Crystal, Symmetry, System, Method, Remark, Result
reaction [Ge(C2O4)(OH)3(H2O)]⁻(aq) + C2H2O4(aq) ⇌ [Ge(C2O4)2(OH)(H2O)]⁻(aq) + 2 H2O, -, "ligand, in any protonation state: oxalate", DLPNO-CCSD(T)/CBS//B3LYP-D4 plus ωB97M-V/SMD solvation with no outer waters, "not checked against measurements, and ωB97M-V/SMD's mean absolute error on binding constants is 9.3 log units", log_10 K (25 °C) 9.4
the aqueous equilibrium [Co(C3H4N2)(H2O)5]³⁺ + C3H4N2 ⇌ [Co(C3H4N2)2(H2O)4]³⁺ + H2O, -, "ligand, in any protonation state: imidazole", PBE0-D3(BJ)/SMD//B3LYP-D4 with no outer waters, the same calculation in ωB97M-V/SMD missed its lab check; the method's mean absolute error on like measurements is 10.0 log units; a species may have a lower form, log10 of the stability constant at 25 °C 10.9
W, Im-3m, "free-standing 1.12 nm thick (110) film, 5 atomic layers, with 7 Cl atoms/nm² adsorbed in an ordered layer on the top face, 300 K, current along [001]", PBEsol + non-self-consistent spin-orbit coupling on rescaled r2SCAN geometries, not checked against measurements; the adsorbed atoms are so close that they probably repel and overlap, G_ball/W (ΔE_F = -0.2 eV) 11.2 G₀/nm; G_ball/W (ΔE_F = -0.1 eV) 11.2 G₀/nm; G_ball/W (ΔE_F = +0.1 eV) 11.9 G₀/nm; G_ball/W (ΔE_F = +0.2 eV) 12.9 G₀/nm
zinc-blende gallium(III) arsenide, F-43m, "complex of S at the As position and Be at the Ga position, charge 0, atom: As with 1 Be at 2.30 Å and 3 Ga at 2.44 to 2.46 Å, 2.3 Å from the defect", HSE06 ΔSCF on r2SCAN geometries, such values missed their lab check; one k-point can split like atoms by about 0.3 eV, As 3d BE shift vs. pristine crystal -0.22 eV
zinc telluride (ZnTe), F-43m, "Al at the Zn position, +1 charge state, 1 × 10²⁰ defects per cm³, excluding phonon scattering by free carriers", r2SCAN + T-matrix and Boltzmann transport, this method missed its lab check on dopants that give free carriers; the defect's scattering is probably a little low, decrease in the lattice contribution to the thermal conductivity at room temperature 9.8 %; increase in thermal resistivity at room temperature 6.0 m K/kW
gaseous BCl2(dmp), -, name: dichloro(3-dimethylaminopropyl)borane, G0W0@ωB97X-D3(BJ)//ωB97X-D3(BJ), not checked against measurements, "electron binding energy of occupied level 25, numbered downward from the highest with degenerate levels taken together 30.4 eV"
gaseous GeF3(OH), -, name: trifluoro(hydroxy)germane, G0W0@ωB97X-D3(BJ)//ωB97X-D3(BJ), not checked against measurements, "electron binding energy of occupied level 8, numbered downward from the highest with degenerate levels taken together 21.1 eV; electron binding energy of occupied level 9, numbered downward from the highest with degenerate levels taken together 32.8 eV; electron binding energy of occupied level 10, numbered downward from the highest with degenerate levels taken together 37.6 eV"
hafnium dioxide (HfO2), -, "PKA on the O sublattice, monoclinic baddeleyite, a < b < c, β = 99°, PKA coordinated by 4 Hf, 192-atom supercell at 0 K, recoil direction about 3° from [100] and 61° from the direction to a bonded neighbor, impact parameter 1.1 Å to the O atom 2.8 Å ahead, single trajectory at a PKA energy of 42.8 eV", DFT (r2SCAN), not checked against measurements, excess potential energy ΔE_pot over the pristine lattice at the trajectory's highest-energy snapshot 30.02 eV
wurtzite aluminium nitride, -, "complex of the H interstitial and Ca at the Al position, charge -1, spin 1/2, about Cs symmetry, nucleus: Al with 4 N at 1.85 to 1.94 Å and 1 H at 2.00 Å, 2.0 Å from the atom with the most spin, mean of 2 alike", r2SCAN on HSE06 geometries, this charge is never the stable one, e²qQ/h of ²⁷Al 2.23 MHz; site spin magnetisation (Voronoi-cell integration) 0.001 electrons
oxygen vacancy with 2 adjacent Hf replaced by 2 Al near the interface between amorphous HfO2 and amorphous InGaZnO4, -, "depth in a-HfO2 = 0.0 Å, relative to interface 1", TASK, one site in one model; shallow levels aren't counted; the defect moves or rebonds away from this site; includes a wider rearrangement of the stack, "lowest-formation-energy charge state with the Fermi level at the valence band edge of amorphous InGaZnO4 2 e; q(E_F = E_CBM), a-InGaZnO4 0.00 e"
bare TiN(100), -, "reaction WF5* → WF4* + F* (further dissociation; following WF6 → WF5* + F*; the grafted W is bonded to one N of the surface), 1.16 nm² cell", transition-state theory on r2SCAN+rVV10, not checked against measurements; its electronic state is in doubt, lg(k/s⁻¹) at 100 °C -5.0; lg(k/s⁻¹) at 200 °C -1.3; lg(k/s⁻¹) at 300 °C 1.2; lg(k/s⁻¹) at 400 °C 2.9
gaseous AlMe2Ph, -, name: dimethyl(phenyl)aluminium, binary-encounter-Bethe (BEB) theory on G0W0 levels//ωB97X-D3(BJ), not checked against measurements, total EI cross section (10 eV) 0.335 Å²; total EI cross section (12 eV) 1.57 Å²; total EI cross section (15 eV) 4.39 Å²; total EI cross section (20 eV) 9.96 Å²; total EI cross section (30 eV) 17.6 Å²; total EI cross section (50 eV) 23.3 Å²
gaseous Mo(cod), -, "name: (1,5-cyclooctadiene)molybdenum", binary-encounter-Bethe (BEB) theory on G0W0 levels//ωB97X-D3(BJ), not checked against measurements, total EI cross section (50 eV) 31.0 Å²; total EI cross section (70 eV) 31.7 Å²; total EI cross section (100 eV) 30.2 Å²; total EI cross section (200 eV) 23.3 Å²; total EI cross section (500 eV) 13.4 Å²; total EI cross section (1000 eV) 8.05 Å²
SiH3CH3* → CH3* + SiH3* on CO-precovered (3.4 nm⁻²) Co/Si-terminated CoSi(100), -, A = 1.17 nm², harmonic transition-state theory on r2SCAN+rVV10//rev-vdW-DF2, the same calculation in rev-vdW-DF2 missed its lab check on clean surfaces' barriers; the slab's lower magnetic state isn't used, "log10 of the forward rate coefficient in s⁻¹ at 200 °C 0.3; log10 of the forward rate coefficient in s⁻¹ at 300 °C 2.5; log10 of the forward rate coefficient in s⁻¹ at 400 °C 4.0; lg(k_rev/s⁻¹) at 300 °C, site-normalised, unit coverages 0.8; log₁₀ of the reaction probability per gas-surface collision at 300 °C, without blocking by the layer -0.2"
SiF3N(CH3)2 adsorbed on Si/Ti-terminated Ti5Si3(0001), -, -, optB88-vdW//rev-vdW-DF2, the same calculation in rev-vdW-DF2 missed its lab check; the program warned about an electronic state, "chemisorption or physisorption energy (negative if bound) -2.12 eV; formation energy, gas references CH4, NH3, SiH4, HF and H2 -4.91 eV"
Hf on Si's site near the interface of monoclinic HfO2(001) on amorphous SiO2, -, "0.9 Å into the amorphous SiO2 from interface 2, at a site bonded to 4 O", hybrid DFT (HSE06), one site in one model; this method missed its lab check, effective correlation energy U for defect charge q = -1 0.67 eV
"β-Si3N4(0001) (NH2: 6.0 nm⁻², NH: 6.0 nm⁻²)", -, "band of the scissor of NH2 bonded to Si (mixed with the scissor of NH2 bonded to Hf and Si; one mode per cell) at the reacting site after the step N-H* + N-HfCl3* → (N)2HfCl2* + HCl (earlier: HfCl4 binds at N-H and loses Cl as HCl), simulation cell of 1.5 nm²", r2SCAN+rVV10, the product may have lower forms, contribution of the assigned motion to the band 66 %
amorphous phase of CaMgSi2O6, -, "reaction Si-O + HF → Si-F + H-O of one molecule with one Si-O bond, for one representative 1.65 Å Si–O bond, attacked Si coordinated by 4 O, leaving O by 2 Si, Si–O–Si angle 121°", PBE0-D3(BJ) on r2SCAN+rVV10 geometries, not checked against measurements; a learned potential made the glass; other bonds change too; the search is unsure in glasses with a metal, energy of the unreacted molecule adjacent to the bond vs. the isolated molecule and guest-free glass -0.70 eV
HfZrO4, Pc, "Y on Hf's site next to a vacancy of O, polar orthorhombic phase, Hf and Zr in alternate (001) planes, charge -1, on the O site with 2 Hf at 2.12 to 2.24 Å and 2 Zr at 2.15 to 2.26 Å, atom: Y with 7 O at 2.17 to 3.03 Å, part of the defect", PBEsol ΔSCF on r2SCAN geometries, "such values missed their lab check, which had only other elements", Y 3d core-level shift with respect to Y_Hf in the -1 charge state -0.25 eV
hydroxylated MgO(111) surface with 13.1 bridging OH groups per nm², -, "Cl atom (no bond to the surface; accepting 3 H bonds from O; one of 2 alike) of reacted SiH2Cl2 (split into SiH2 (on O) and 2 × Cl (with no bond to the surface)), coverage = 1.09/nm2", PBEsol ΔSCF on r2SCAN+rVV10 geometries, not checked against measurements; other products may be lower, Cl 2p3/2 binding energy shift relative to Cl bonded to Si in gas-phase SiH2Cl2 -6.16 eV
a-InZnO (In:Zn = 1:5), -, "In atom (bonded to 5 O; to 6 O without the defect; 2.53 Å from the defect) at an O vacancy (charge 0; the missing O was bonded to 1 In and 3 Zn; nearest metals Zn at 1.5 Å, Zn at 2.0 Å, Zn at 2.4 Å, In at 2.5 Å and Zn at 3.1 Å)", LAK on r2SCAN geometries, "such values missed their lab check, which had only other elements; a learned potential made the glass", ¹¹⁵In NMR quadrupolar coupling parameter C_Q 230 MHz
the reaction AlCl4* → AlCl3* + Cl* on Al/Ru-terminated RuAl(110), -, -, harmonic transition-state theory on rev-vdW-DF2, this method missed its lab check on barriers, "log10 of the forward rate coefficient in s⁻¹ at 200 °C 10.2; log10 of the forward rate coefficient in s⁻¹ at 300 °C 10.5; log10 of the forward rate coefficient in s⁻¹ at 400 °C 10.8; lg(k_rev/s⁻¹) at 300 °C, site-normalised, unit coverages 5.5"
a-GaZnO (Ga:Zn = 2:1), -, "O atom (bonded to 2 Ga and 1 Zn; 3.71 Å from the defect) at interstitial H (charge -1; as a hydroxyl; nearest metals Ga at 2.4 Å, Ga at 2.4 Å, Ga at 2.7 Å, Zn at 2.8 Å and Ga at 3.1 Å)", HSE06 on r2SCAN geometries, such values missed their lab check; a learned potential made the glass; metals trap two of the electrons; includes a lasting rearrangement of the glass, C_Q(¹⁷O) 5.55 MHz
CuBe, Pm-3m, "under uniaxial tension along [110], all other stress components relaxed", RPBE, past the first instability in r2SCAN, Cauchy stress at 7.5% tensile strain 13.2 GPa; Cauchy stress at 10% tensile strain 16.8 GPa; Cauchy stress at 12.5% tensile strain 19.8 GPa; Cauchy stress at 15% tensile strain 22.4 GPa; Cauchy stress at 17.5% tensile strain 24.4 GPa; Cauchy stress at 20% tensile strain 25.7 GPa
aqueous-phase oxidation of AlCl2(H2O)-NH2 (a model cluster for AlN) with H2O2 at the Al-N bond, -, multistep oxidation in 1 M etchant with 3 extra explicit solvent waters, DLPNO-CCSD(T)/CBS//B3LYP-D4 plus ωB97M-V/SMD solvation, "this method missed its lab check; the change with temperature is unreliable; B3LYP-D4 and ωB97M-V disagree, so the saddle may be misplaced; the metal has fewer neighbors than in many solids, so may react far more easily than its film; the metal may hold too few waters; ωB97M-V's barriers on metals are below measured ones", log10 of the Eyring rate constant per bond (s⁻¹) at 80 °C and 1 M etchant -13.0
"amorphous SiO2 of ordinary density, built by bond switching", -, one HCl molecule, r2SCAN+rVV10, not checked against measurements; the glass is a bond-switching model, "median lowest-site insertion energy E_ins (5 cells, free-gas reference, negative = bound) -0.44 eV; median of the minimum-energy-site solution energies of 5 cells (ZPVE included, free gas as reference, negative means bound) -0.39 eV"
Zn-decorated (21-31) twin boundary of hcp-Ru, -, GB solute coverage = 1.07 atoms nm⁻², DFT-PBEsol, the same calculation in r2SCAN missed its lab check, "segregation energy at the most stable site, relative to the most stable site in bulk Ru (negative = bound) -0.63 eV"
2H-tungsten disulphide, -, "complex of a missing S atom and N at the S position, 2H structure, cell fixed at measured values, net charge +1, local symmetry C_3v", hybrid DFT (HSE06), -, mean N–W distance (defect N to 3 W neighbours) 1.933 angstrom
a 5-atom Ag cluster on monolayer MoSe2, -, "lowest form found, unreacted with the surface", rev-vdW-DF2, the same calculation in r2SCAN+rVV10 missed its lab check, "per-atom dissociation energy of the supported cluster into isolated adatoms 0.89 eV; single-atom removal energy, referenced to an isolated adatom on the surface 1.17 eV; E_f/atom, referenced to the bulk metal 1.18 eV; per-atom atomization energy of the supported cluster, to free atoms and the bare surface 1.58 eV; fragmentation energy into adsorbed clusters of 3 and 2 atoms 1.38 eV"
a-InZnO (In:Zn = 1:3), -, "O atom (bonded to 2 In and 2 Zn; 3.13 Å from the defect) (the higher in coupling of 2 such) at an O vacancy holding one H (charge +1; as H on metal; the missing O was bonded to 1 In and 3 Zn; nearest metals Zn at 1.8 Å, Zn at 2.0 Å, In at 2.4 Å, Zn at 2.5 Å and Zn at 3.0 Å)", LAK on r2SCAN geometries, such values missed their lab check; a learned potential made the glass, C_Q(¹⁷O) 1.41 MHz
a single Mo adatom at a B step (with a triangular microfacet) of fcc Co(111), -, -, transition-state theory on r2SCAN+rVV10 with RPBE's prefactor, "this method missed its lab check on barriers; the adatom is metastable, as it's lower once it enters or rearranges the surface; functionals disagree on its spin", Γ_hop per path for step descent at 25 °C 140 s⁻¹; Γ_hop per path for step descent at 100 °C 18000 s⁻¹; Γ_hop per path for step descent at 250 °C 4.6e+06 s⁻¹; Γ_hop per path for step descent at 400 °C 9.9e+07 s⁻¹
indium gallium zinc oxide (InGaZnO4), P2/m, "Li at the Zn position, Ga/Zn row ordering, q = -1, point group Cs", HSE06 at r2SCAN's lattice, -, mean Li–O distance (defect Li to 4 O neighbours) 1.990 angstrom